α-cristobalite SiO2(101) with 4.9 single silanols per nm², etch step (*NH)3SiF + HF(g) + HF(g) → (*NH)2SiF2 + *NH2 + HF(g) (HF breaking the Si-N back bond, with a second HF as the proton's relay; NH in place of three of the site's O neighbours), 1.63 nm² cell
functional: ωB97M-V//r2SCAN+rVV10 with a CCSD(T) cluster correction
remark: r2SCAN+rVV10 missed its lab check on barriers; a higher saddle may lie on the way; the saddle covers only a later part of the step; the saddle covers only part of the step
reverse reaction barrier with the products still adsorbed: 0.46 eV

Ge(111), with one H on each top Ge atom, etch step (*Ge)3GeCl + Cl2(g) → (*Ge)2GeCl2 + *GeCl (Cl2 breaking the Ge-Ge back bond), 1.25 nm² cell
functional: rev-vdW-DF2//r2SCAN+rVV10
remark: r2SCAN+rVV10 missed its lab check on barriers; a ligand bridges two atoms, which the equation doesn't show; a lower path may exist; other bonds change too
reverse activation energy: 0.99 eV